DFT results

Pt10RhIr (C2/m, monoclinic) was studied in r²SCAN, where its d_min(Ir–first shell) equals 2.750 Å and its largest Ir–ligand distance in the first coordination shell equals 2.771 Å.